Computed values

Crystal & Case & Functional & Remark & E$_{ad}$ (negative values indicate attraction to the surface) [eV] \\
\hline
SF$_6$ on α-quartz SiO$_2$(0001) with 9.7 geminal silanols per nm² & adsorbed as the whole molecule, 0.70 per square nanometre & RPBE-D3//r2SCAN+rVV10 & the same calculation in r2SCAN+rVV10 missed its lab check & -0.16 \\